Calculated properties

## amorphous-phase InGaZnO4, Ga atom (bonded to 4 O at 1.80 to 1.89 Å) (the lower in coupling of 2 such), pristine structure from quench run 7
r²SCAN with semicore states results
remark: such values missed their lab check; a learned potential made the glass
⁷¹Ga C_Q: -28.0 MHz

## amorphous-phase Ga2O3, Ga atom (bonded to 4 O at 1.76 to 1.91 Å), pristine structure from quench run 3
r²SCAN results
remark: such values missed their lab check; a learned potential made the glass
⁷¹Ga C_Q: 20.2 MHz
quadrupolar asymmetry parameter η_Q: 0.88

## amorphous In-Ga-Zn oxide (In:Ga:Zn = 1:3:2), Ga atom (bonded to 4 O; 3.57 Å from the defect) at interstitial H (charge +1; as a hydroxyl; nearest metals Ga at 2.3 Å, Zn at 2.4 Å, Zn at 2.7 Å, Zn at 2.7 Å and Ga at 3.2 Å)
r²SCAN results
remark: such values missed their lab check; a learned potential made the glass; the sign means little, as η is near 1
⁷¹Ga C_Q: 5.6 MHz
quadrupolar asymmetry parameter η_Q: 0.94

## amorphous InGaZnO_x (In/Ga/Zn molar ratio 2/1/1), Ga atom (bonded to 5 O; 2.33 Å from the defect) at an O vacancy (charge +2; the missing O was bonded to 2 Ga and 1 Zn; nearest metals Zn at 2.0 Å, Ga at 2.2 Å, Ga at 2.3 Å, Ga at 2.5 Å and Ga at 3.3 Å)
HSE06 on r²SCAN geometries results
remark: such values missed their lab check; a learned potential made the glass
⁷¹Ga C_Q: -16.1 MHz